Calculated properties

Compound, Symmetry, Case, Functional, Remark, Result
ordered InP₀.₅Sb₀.₅, P3m1, -, optB88-vdW, without LO-TO splitting, highest-frequency Γ mode without LO–TO splitting 280 cm-1
ordered Cd₀.₁Zn₀.₉, Amm2, "(001) biaxial strain, ε = -0.75%", r²SCAN, "doubtful: the k-mesh, or the interpolation on it, may be too coarse", DOS near E_F (about ±0.2 eV) 0.211 states/eV per atom
Sc2 Se2 Te1, -, "nanosheet, both in-plane lattice constants changed by +0.75%", GLLB-SC, -, electron effective mass m* 0.57 m₀
MnVSb2Br2, Pm, on the lattice of MnVAs2Br2, LDA, -, DOS near E_F (about ±0.2 eV) 0.665 states/eV per atom; spin polarization around the Fermi energy -9.34 %; highest spin magnetic moment among all atomic sites 1.070 Bohr magnetons